Computed values

| formula | symmetry | functional | mixing energy relative to Li₂MnTa₃O₈ and Na₂MnTa₃O₈ in the R3m structure [meV per atom] |
|---|---|---|---|
| NaLiMnTa3O8 | R3m | PET-OMat-S (machine-learned potential) | 17.16 |